First-principles data

| crystal | space group | case | theory | lattice thermal conductivity along [001] at 300 K obtained by solving the BTE with r2SCAN force constants [W/m-K] |
|---|---|---|---|---|
| Y₂Sc₄O₉ | P6₃cm | temperature: 300 | DFT-r2SCAN | 6.78 |
| CdSeS | P213 | temperature: 300 | r²SCAN+rVV10 | 2.09 |
| LiSiBO₄ | I4̄ | temperature: 300 | DFT-r2SCAN | 27.47 |
| SrMo₂O₇ | P2₁/c | temperature: 300 | DFT-r2SCAN | 0.82 |
| HgCd₂ZnSe₄ | Pmn2₁ | temperature: 300 | r²SCAN+rVV10 | 1.20 |
| WMoTe₄ | P6̄m2 | temperature: 300 | r²SCAN+rVV10 | 1.72 |
| BaHgCdSb₂ | Pnma | temperature: 300 | r²SCAN+rVV10 | 0.52 |
| WAs2Te2 | P3m1 | temperature: 300 | r²SCAN+rVV10 | 0.34 |
| CuAs2 | Pca21 | temperature: 300 | DFT-r2SCAN | 1.40 |
| Cu₂MgGeO₄ | C2/m | temperature: 300 | DFT-r2SCAN | 15.75 |
| ZnGaON | P3m1 | temperature: 300, grain: 20 | DFT-r2SCAN | 61.97 |
| La₂SnO₅ | Pnma | temperature: 300 | DFT-r2SCAN | 3.21 |